Simulation summary

Co1 Fe1 Ir1 Zn1 [F4̄3m, no. 216] by DFT (r2SCAN) -> formation energy -0.18 eV/atom